{"compound": "Cd2MnSbO6", "space_group": "#12", "system": "In_Cd defect, site fraction 1/8", "method": "r2SCAN+rVV10", "remark": "not the ground state", "net magnetic moment of the simulation cell (spin only) [Bohr magnetons]": 17, "largest local magnetic moment (spin contribution) [Bohr magnetons]": 3.742}
{"compound": "LaPt6Ge3Si", "space_group": "#187", "system": "Au_Pt defect (11-fold site), site fraction 1/18", "method": "r²SCAN", "energy of substitution [eV]": 1.2}
{"compound": "InAl2P2Sb", "space_group": "#156", "system": "(11-20)-oriented surface, film thickness 4.1 Å", "method": "r²SCAN", "surface energy [J/m2]": 0.4}
{"compound": "Pd2InSb", "space_group": "#14", "method": "HSE06", "calculated band-gap energy [eV]": 0.0}
{"compound": "infinite-layer CaCuO2", "system": "Cd_Cu defect, site fraction 1/8", "method": "r²SCAN", "a-axis lattice constant [Å]": 3.889, "c [Å]": 3.156, "⟨dNN⟩ (dopant site, 4-fold coordination) [Å]": 2.096, "ΔV_atom/V_atom [%]": 2.649}
{"compound": "Ni5O8", "space_group": "#166", "system": "Cu_i⁰ defect, calculated in a cell of 26 atoms", "method": "r²SCAN", "remark": "doubtful", "maximum host-atom displacement [Å]": 0.226}
{"compound": "SrY3In2", "space_group": "#26", "system": "(110)-oriented surface, film thickness 9.3 Å", "method": "BLYP", "remark": "doubtful: it includes the strain energy of another functional's geometry", "surface energy [J/m2]": 0.8}
{"compound": "Ga6Al3As5TeSb3", "space_group": "#143", "system": "distant dopant pair", "method": "SCAN+rVV10", "remark": "doubtful: it includes the strain energy of another functional's geometry", "pairwise interaction energy ΔE_int (positive = repulsive) [eV]": -0.014}
{"compound": "In2PSb", "space_group": "P1", "system": "neutral Sb vacancy (site 1 of 2), 36-atom cell, from the pure elements", "method": "HSE06", "remark": "doubtful: it includes the strain energy of another functional's geometry", "energy of formation [eV]": 2.9}
{"compound": "Ti4WGe3", "space_group": "I4/mcm", "system": "(101) surface, 11.3 Å film", "method": "r2SCAN+SOC", "electron work function [eV]": 3.9}
{"compound": "ordered Ba0.75Ca0.25Mg", "space_group": "#123", "system": "In_Mg defect (9-fold site), site fraction 1/16", "method": "r²SCAN", "near-Fermi-level density of states (DOS, window half-width ≈ 0.4 eV) [states/eV per atom]": 0.871}
{"compound": "AuSn5P4", "space_group": "I4/mmm", "system": "(001) surface, 13.8 Å film", "method": "r2SCAN+SOC", "remark": "doubtful: it includes the strain energy of another functional's geometry", "surface energy [J/m2]": 0.4}
{"compound": "Fe4Rh5Cu", "space_group": "#123", "system": "(101)-oriented surface, film thickness 5.8 Å", "method": "HISS", "calculated band-gap energy [eV]": 0.0}
{"compound": "CoNiCu2", "space_group": "P3m1", "system": "(11-20) surface, 6.2 Å film", "method": "EAM (force field)", "surface energy [J/m2]": 1.9}
{"compound": "Sr2AlO3H", "space_group": "#107", "system": "Va_Al⁰ defect, calculated in a cell of 35 atoms", "method": "SCAN0", "calculated largest energy gap near the Fermi level [eV]": 3.309, "calculated ε(lowest unoccupied) − ε(highest occupied) [eV]": 2.323, "net magnetic moment of the simulation cell (spin only) [Bohr magnetons]": 3, "largest local magnetic moment (spin contribution) [Bohr magnetons]": 0.741}
{"compound": "Hf6RuGa2", "space_group": "#189", "method": "r²SCAN", "a-axis lattice constant [Å]": 7.832, "c [Å]": 3.316}
{"compound": "ordered Mg0.4Hg0.2Zn0.4Se", "space_group": "#119", "system": "As_Se defect (next to 4 Mg), site fraction 1/25", "method": "PET-OMat-S+D3(BJ) (machine-learned potential)", "energy of substitution [eV]": 2.6}
{"compound": "Be3Nb", "space_group": "R-3m", "system": "V substituting for Nb (16-fold site), 1 in 12", "method": "HSE06", "remark": "doubtful: it includes the strain energy of another functional's geometry", "energy of substitution [eV]": 0.1}
{"compound": "ScAlGe", "space_group": "#12", "method": "PBEsol", "bulk modulus K [GPa]": 91}
{"compound": "MgGa2Se2Te2", "space_group": "#1", "system": "Va_Te⁰ defect (site 2 of 2), 35 atoms per supercell, pure elements as reference", "method": "HSE06", "remark": "doubtful: it includes the strain energy of another functional's geometry", "energy of formation [eV]": 2.4}
{"compound": "SbS2", "space_group": "C2/m", "method": "HSE06+D3", "calculated band-gap energy [eV]": 1.8}
{"compound": "Co5NiCu", "space_group": "#160", "method": "PET-OMat-S (machine-learned potential)", "lowest q = 0 optical phonon frequency ν_opt (minus sign if imaginary) [cm-1]": 61.22}
{"compound": "ScRuPtSn", "space_group": "I-4m2", "system": "(100) surface, 4.3 Å film", "method": "r²SCAN", "mean NN distance [Å]": 2.503, "slab thickness d between the centres of the outermost atoms [Å]": 2.616, "smallest interatomic separation [Å]": 2.344}
{"compound": "Cr3N", "space_group": "#149", "method": "PBEsol+DMFT", "largest long-lived d-shell local moment in the paramagnetic state [Bohr magnetons]": 0.379, "largest instantaneous d-electron local moment [Bohr magnetons]": 2.063}
{"compound": "Rb2AgBr3Cl", "space_group": "#38", "system": "Va_Cl⁰ defect, 28 atoms per supercell, pure elements as reference", "method": "MS-PBEl", "remark": "doubtful: it includes the strain energy of another functional's geometry", "energy of formation [eV]": 0.9}
{"compound": "Sc2Cu2Sn", "space_group": "#127", "system": "(100)-oriented surface, film thickness 7.1 Å", "method": "PBEsol", "surface energy [J/m2]": 1.6}
{"compound": "HfTi2C", "space_group": "#65", "system": "Va_Ti⁰ defect, calculated in a cell of 36 atoms", "method": "r²SCAN", "average outward movement of the atoms coordinating the defect site [Å]": 0.075, "maximum host-atom displacement [Å]": 0.167}
{"compound": "MgLa2Pt3Zn4", "space_group": "#115", "system": "La_Zn⁰ defect (site 2 of 3), calculated in a cell of 30 atoms", "method": "HSE12s", "near-Fermi-level density of states (DOS, window half-width ≈ 0.4 eV) [states/eV per atom]": 0.475}
{"compound": "NaCdSbS3", "space_group": "C2/c", "system": "neutral Cd vacancy (site 1 of 2), 24-atom cell, from the pure elements", "method": "r2SCAN+SOC", "remark": "doubtful: it includes the strain energy of another functional's geometry", "energy of formation [eV]": 3.5}
{"compound": "MnFe6Al5", "system": "(010) film, approximately 12 Å thick, {110} in cubic notation, with magnesium replacing the outermost aluminum", "method": "LDA", "magnetic moment [μB/atom]": 0.7}
{"compound": "NbWGeSi3", "space_group": "#99", "system": "Si_Nb⁰ defect, calculated in a cell of 24 atoms", "method": "LAK", "near-Fermi-level density of states (DOS, window half-width ≈ 0.4 eV) [states/eV per atom]": 0.271}
{"compound": "CaCuSn", "space_group": "#157", "system": "Va_Ca⁰ defect, calculated in a cell of 27 atoms", "method": "optPBE-vdW", "near-Fermi-level density of states (DOS, window half-width ≈ 0.4 eV) [states/eV per atom]": 0.492}